First-principles data

layered hexagonal GaN alloyed with B (8.33% of the cation sublattice), flat layers imposed, stress-free, Ga$_{44}$B$_4$N$_{48}$ SQS supercell, one configuration | r2SCAN+rVV10 (remark: the same calculation in HSE06 missed its lab check) | theoretical band gap (counting any defect levels): 2.34 eV
polar orthorhombic ZrO$_2$ (space group Pca2_1) with 6.25% of the cations replaced by In and 6.25% by Nb, stress-free, Zr$_{28}$In$_2$Nb$_2$O$_{64}$ SQS supercell, one configuration | GGA-PBEsol (remark: not checked against measurements) | theoretical band gap (counting any defect levels): 3.17 eV
wurtzite Al0.75Sc0.25N with Ca on 8.33% of the cation sites and Zr on 8.33% of the cation sites, stress-free, one quasi-random Al28Sc12Zr4Ca4N48 cell | r²SCAN (remark: the same calculation in HSE06 missed its lab check) | theoretical band gap (counting any defect levels): 2.35 eV
the 180° domain wall on (31-40) in wurtzite CuI, an IDB* with a kink every 3½ cells, whose step moves those kinks, at +3% biaxial strain across the polar axis | HSE06 on r2SCAN+rVV10 geometries (remark: not checked against measurements; small changes of the gap are unreliable) | theoretical band gap (of a single domain, on the supercell's k-mesh): 2.60 eV | theoretical band gap (with the walls, on the supercell's k-mesh): 2.56 eV | valence band edge relative to a single domain's: -0.02 eV | conduction band edge relative to a single domain's: -0.06 eV
180° DW on (11-20) in wurtzite-type ZnO, armchair IDB, ε$_{11}$ = ε$_{22}$ = -1% (3 = polar axis) | HSE06 on r2SCAN+rVV10 geometries (remark: not checked against measurements; small changes of the gap are unreliable) | theoretical band gap (of a single domain, on the supercell's k-mesh): 2.52 eV | theoretical band gap (with the walls, on the supercell's k-mesh): 2.53 eV | valence band edge relative to a single domain's: 0.03 eV | conduction band edge relative to a single domain's: 0.04 eV
wurtzite GaN with 33.3% Dy on the cation sublattice, stress-free, Ga$_{32}$Dy$_{16}$N$_{48}$ SQS supercell, one configuration | r²SCAN (remark: the same calculation in HSE06 missed its lab check; 4f levels left out) | theoretical band gap (counting any defect levels): 2.22 eV
layered hexagonal GaN alloyed with B (4.17% of the cation sublattice), flat layers imposed, in-plane cell vectors of the wurtzite phase's (0001) plane scaled by -2% biaxial strain, one special quasi-random Ga$_{46}$B$_2$N$_{48}$ cell | LDA (remark: the same calculation in HSE06 missed its lab check) | theoretical band gap (counting any defect levels): 2.11 eV
ZrO$_2$ in the monoclinic P21/c phase, La substituting on 6.25% of cation sites and H on 3.12% of anion sites, stress-free, Zr$_{30}$La$_2$O$_{62}$H$_2$ SQS supercell, one configuration | HSE (remark: not checked against measurements) | theoretical band gap (counting any defect levels): 5.34 eV
polar orthorhombic HfO$_2$ (space group 29) with cation-site Ca at 3.12% and compensating O vacancies on 1.56% of the O sublattice, (111) film, ε$_{xx}$ = ε$_{yy}$ = -3%, single SQS cell (Hf$_{31}$CaO$_{63}$), lowest unconstrained switching pathway found, 32 f.u. switched | HSE06 on r2SCAN+rVV10 geometries | theoretical band gap (at the transition state): 5.32 eV
α-In$_2$Se$_3$-like monolayer Ga$_2$S$_3$, ε$_{xx}$ = ε$_{yy}$ = +4%, geometry optimized from a polar structure, bottom metal CN = 4, top metal CN = 6 | GGA-PBEsol (remark: not checked against measurements) | theoretical band gap: 1.38 eV
180° domain wall on (100) in polar orthorhombic (Pca21) ZrO$_2$, wall preserving the tetragonal pattern but offsetting the polar layers by half a cell, Δa/a = +1.5% and Δb/b = 0% at right angles to the polar axis | HSE06 on r2SCAN+rVV10 geometries (remark: not checked against measurements) | theoretical band gap (of a single domain, on the supercell's k-mesh): 5.49 eV | theoretical band gap (with the walls, on the supercell's k-mesh): 5.55 eV | valence band edge relative to a single domain's: -0.01 eV | conduction band edge relative to a single domain's: 0.05 eV
layered hexagonal phase of ZnO containing sodium at 25% and gallium at 25% of the cation sites, constrained to stay flat, stress-free, Zn$_{24}$Na$_{12}$Ga$_{12}$O$_{48}$ SQS supercell, one configuration | r²SCAN (remark: the same calculation in HSE06 missed its lab check) | theoretical band gap (counting any defect levels): 0.97 eV
charge-compensated Gd/Si co-doped polar orthorhombic Hf$_{0.5}$Zr$_{0.5}$O$_2$ (Pca2_1) with Gd on 6.25% and Si on 3.12% of cation sites and vacancies on 1.56% of O sites, no applied stress, Zr$_{15}$Hf$_{14}$Gd$_2$SiO$_{63}$ quasirandom supercell (one configuration), homogeneous reversal via polar-spacer layer interchange | HSE06 on r2SCAN+rVV10 geometries (remark: includes an atom's hop to another site; 4f levels left out) | theoretical band gap (at the transition state): 5.65 eV
t-phase Hf$_{0.5}$Zr$_{0.5}$O$_2$ (space group P42/nmc) with 12.5 cation% Ti, epitaxial constraint: polar phase (001), biaxial strain 0%, orientation of lowest energy for this phase, 1 SQS, Hf$_{14}$Zr$_{14}$Ti$_4$O$_{64}$ | LDA (remark: not checked against measurements; the tetragonal cell is distorted, and is tetragonal only on average) | theoretical band gap (counting any defect levels): 3.27 eV
wurtzite AlN with 25% Sc on the cation sublattice, (0001)-oriented film at -3% biaxial strain, single Al$_{36}$Sc$_{12}$N$_{48}$ special quasirandom structure | HSE06 on r2SCAN+rVV10 geometries (remark: this method missed its lab check) | theoretical band gap (counting any defect levels): 4.96 eV
monoclinic (P21/c) ZrO2 with Co on 6.25% of the cation sites and compensating vacancies on 3.12% of the O sites, stress-free, one quasi-random Zr30Co2O62 cell | HSE06 on r2SCAN+rVV10 geometries (remark: not checked against measurements) | theoretical band gap (counting any defect levels): 4.34 eV
t-Hf$_{0.5}$Zr$_{0.5}$O$_2$:In (P42/nmc) with 12.5% In on the cation sublattice and 3.12% charge-compensating V_O on the O sublattice, stress-free, Hf$_{14}$Zr$_{14}$In$_4$O$_{62}$ SQS supercell, one configuration | r²SCAN (remark: not checked against measurements; the tetragonal cell has distorted in this method) | theoretical band gap (counting any defect levels): 3.77 eV
perovskite SrTiO3 with 1 Zr for Ti in 4 formula units, stress-free, space group P1 | DD-PBE0 on r2SCAN+rVV10 geometries (remark: not checked against measurements; its symmetry isn't settled) | theoretical band gap: 3.77 eV
polar orthorhombic (Pca21) HfO$_2$ with Ta on 3.12% of the cation sites and N on 1.56% of the anion sites, zero external stress, single Hf$_{31}$TaO$_{63}$N SQS cell, concerted ferroelectric switching via tetragonal geometry | HSE06 on r2SCAN+rVV10 geometries | theoretical band gap (at the transition state): 5.34 eV
titanium-doped ZrO$_2$ in the polar Pca2_1 phase, Ti on 6.25% of cation sites, (111) thin film, in-plane biaxial strain -3%, one Zr$_{30}$Ti$_2$O$_{64}$ quasirandom supercell, homogeneous ferroelectric switching along the Pbcm path in which O²⁻ penetrates the cation planes | HSE06 on r2SCAN+rVV10 geometries | theoretical band gap (at the transition state): 4.86 eV
5-layer stack of MoS2 in AbA CaC BcB CbC BaB stacking, stacking order: bottom → top, anions: uppercase | optB86b-vdW (remark: not checked against measurements) | theoretical band gap: 0.96 eV
perovskite-type CaZrO$_3$, (001) layer biaxially strained by -3%, P21/m space group | DD-PBE0 on r2SCAN+rVV10 geometries (remark: not checked against measurements) | theoretical band gap: 6.07 eV
wurtzite Al$_{0.75}$Sc$_{0.25}$N with 16.7% Y on the cation sublattice, (0001) film, ε$_{xx}$ = ε$_{yy}$ = +3%, single SQS cell (Al$_{28}$Sc$_{12}$Y$_8$N$_{48}$), lowest unconstrained switching pathway found, 48 f.u. switched | HSE06 on r2SCAN+rVV10 geometries | theoretical band gap (at the transition state): 3.40 eV
polar orthorhombic (Pca2_1) HfO$_2$, Zr on 50% of cation sites, dopants filling adjacent cation planes in turn, planes normal to the polar phase's c axis, fully relaxed Hf$_{16}$Zr$_{16}$O$_{64}$ supercell | HSE | theoretical band gap (counting any defect levels): 5.66 eV
zb-GaN:Gd with Gd on 25% of cation sites, stress-free, Ga$_{36}$Gd$_{12}$N$_{48}$ SQS supercell, one configuration | HSE06 on r2SCAN+rVV10 geometries (remark: this method missed its lab check; 4f levels left out) | theoretical band gap (counting any defect levels): 2.82 eV
antipolar orthorhombic (Pbca) HfO$_2$ with V on 12.5% of the cation sites and charge-compensating vacancies on 3.12% of the cation sites, stress-free, Hf$_{27}$V$_4$O$_{64}$ SQS supercell, one configuration | HSE06 on r2SCAN+rVV10 geometries (remark: not checked against measurements) | theoretical band gap (counting any defect levels): 2.95 eV
wurtzite GaN with 29.2% Sc on the cation sublattice, stress-free, Ga$_{34}$Sc$_{14}$N$_{48}$ SQS supercell, one configuration | HSE (remark: this method missed its lab check) | theoretical band gap (counting any defect levels): 3.71 eV
layered hexagonal (held flat) Al0.67Sc0.33N with La on 16.7% of the cation sites, clamped to the wurtzite phase's (0001) plane at 0% biaxial strain, one quasi-random Al24Sc16La8N48 cell | HSE06 on r2SCAN+rVV10 geometries (remark: this method missed its lab check) | theoretical band gap (counting any defect levels): 2.17 eV
anatase TiO$_2$ supercell of 8 formula units with 2 Ti replaced by Sr and 2 O vacancies, energetically most favorable arrangement found, stress-free cell (P-1) | DD-PBE0 on r2SCAN+rVV10 geometries (remark: not checked against measurements; the anatase cell is probably only metastable; the anatase cell is partly reconstructed) | theoretical band gap: 4.73 eV
nonpolar layered hexagonal GaN in which the layers are held flat, zinc substitutes for 6.25% of the cations and 2.08% of the nitrogen sites are left empty to compensate, stress-free, Ga$_{45}$Zn$_3$N$_{47}$ SQS supercell, one configuration | r2SCAN+rVV10 (remark: the same calculation in HSE06 missed its lab check) | theoretical band gap (counting any defect levels): 0.92 eV
tetragonal (P42/nmc) ZrO$_2$ doped with Ca on 3.12% of the cation sites, with compensating vacancies on 1.56% and uncompensated vacancies on 3.12% of the O sites, stress-free, Zr$_{31}$CaO$_{61}$ SQS supercell, one configuration | HSE (remark: not checked against measurements) | theoretical band gap (counting any defect levels): 1.78 eV
wurtzite AlN with 16.7% Cr on the cation sublattice, stress-free, Al$_{40}$Cr$_8$N$_{48}$ SQS supercell, one configuration | HSE (remark: this method missed its lab check) | theoretical band gap (counting any defect levels): 1.74 eV